First-principles data

Task: estimate the transition-state theory on r2SCAN+rVV10 result for the reaction O-H* + Hf(NMe2)4 → O-Hf(NMe2)3* + HNMe2 (Hf(NMe2)4 = tetrakis(dimethylamido)hafnium) on amino-functionalized HfO2(001) (monoclinic phase, μ-NH2 coverage 3.8/nm², μ-OH coverage 3.8/nm²) (1.06 nm² periodic slab, gas held at 10 Pa) (remark: this method missed its lab check on sticking probabilities; a lower path may exist; crowded by its periodic images; the slab has a lower form).
Answer: log10 of the net rate per site in s⁻¹ at 150 °C, ignoring competing reactions 4.1, log10 of the net rate per site in s⁻¹ at 250 °C, ignoring competing reactions 4.1, log10 of the net rate per site in s⁻¹ at 350 °C, ignoring competing reactions 3.7 and log10 of the net rate per site in s⁻¹ at 450 °C, ignoring competing reactions 2.6